DFT results

- Ag2HgO4 [I41/a]: PET-OMat-S+D3(BJ) (machine-learned potential) (remark: without LO-TO splitting) highest optical phonon frequency at Γ 588 cm⁻¹
- AlB4N5 [I-4m2, No. 119]: PBEsol (remark: without LO-TO splitting) highest optical phonon frequency at Γ 1189 cm⁻¹
- BaN6 [Fddd, No. 70], constrained to the CaN6 lattice: PBEsol (remark: without LO-TO splitting) highest optical phonon frequency at Γ 2246 cm⁻¹
- Au2HgSiSSe3 [Cm, No. 8]: r²SCAN (remark: without LO-TO splitting) highest optical phonon frequency at Γ 489 cm⁻¹
- MnFeNiGa [F-43m, No. 216], at 5 GPa: r²SCAN (remark: without LO-TO splitting) highest optical phonon frequency at Γ 283 cm⁻¹
- Cs2LiAuF6 [I4/mmm, No. 139], [110]–[001] shear strain: +2.25%: r²SCAN (remark: without LO-TO splitting) highest optical phonon frequency at Γ 595 cm⁻¹
- Ca2Pb [Fm-3m, No. 225]: r²SCAN (remark: without LO-TO splitting) highest optical phonon frequency at Γ 173 cm⁻¹
- KNiF2Cl2 [P4/mmm, No. 123], constrained to the KTiF2Cl2 lattice: PBEsol (remark: without LO-TO splitting) highest optical phonon frequency at Γ 378 cm⁻¹
- Ba4Zn [I4/m, No. 87]: r²SCAN (remark: without LO-TO splitting) highest optical phonon frequency at Γ 97 cm⁻¹
- Cd3HgS2Se2 [R3m], +3.38% shear strain between [0001] and [11-20]: Stillinger-Weber (force field) (remark: without LO-TO splitting) highest optical phonon frequency at Γ 364 cm⁻¹
- ScNbO4 [Cmc2_1, No. 36], (001) plane strained biaxially by +1.6%: HSE06 (remark: without LO-TO splitting) highest optical phonon frequency at Γ 974 cm⁻¹
- Be2Sn2PAs3 [C2, No. 5], (001) plane strained biaxially by +3%: HSE06 (remark: without LO-TO splitting) highest optical phonon frequency at Γ 505 cm⁻¹
- cubic CsCdCl3 [Pm-3m, No. 221]: r²SCAN (remark: without LO-TO splitting) highest optical phonon frequency at Γ 233 cm⁻¹
- SnSc4S7 [P-3m1, No. 164]: rVV10 (remark: without LO-TO splitting) highest optical phonon frequency at Γ 345 cm⁻¹
- HfMnGa [I4mm]: PBEsol (remark: without LO-TO splitting) highest optical phonon frequency at Γ 240 cm⁻¹
- Li2HfI6 [R-3, No. 148]: vdW-DF3-opt2 (remark: without LO-TO splitting) highest optical phonon frequency at Γ 239 cm⁻¹
- CdAlAsTe [R3m, No. 160]: PET-OMAD-S (machine-learned potential) (remark: without LO-TO splitting) highest optical phonon frequency at Γ 312 cm⁻¹
- Zr8Si3Ge [P422, No. 89]: PBEsol (remark: without LO-TO splitting) highest optical phonon frequency at Γ 335 cm⁻¹
- TaNb3AsBi3 [Pmm2, No. 25], [010] axis strained uniaxially by +2.4%: MACE-MPA-0 (machine-learned potential) (remark: without LO-TO splitting) highest optical phonon frequency at Γ 199 cm⁻¹
- IrSF [P3m1, No. 156], at 6 GPa: PBEsol+D3(BJ)-ATM+SOC (remark: without LO-TO splitting) highest optical phonon frequency at Γ 480 cm⁻¹
- Sc2Co [I4/mcm, No. 140]: PET-OMat-S (machine-learned potential) (remark: without LO-TO splitting) highest optical phonon frequency at Γ 219 cm⁻¹
- InGaAl2Sb2As2 [Cm, No. 8], [010] axis strained uniaxially by +1.2%: PBEsol (remark: without LO-TO splitting) highest optical phonon frequency at Γ 332 cm⁻¹
- In3AlSb3As [Cm], -0.5% uniaxial strain along [100]: PBEsol (remark: without LO-TO splitting) highest optical phonon frequency at Γ 319 cm⁻¹
- ZrSiSb2 [Amm2, No. 38]: PBEsol (remark: without LO-TO splitting) highest optical phonon frequency at Γ 349 cm⁻¹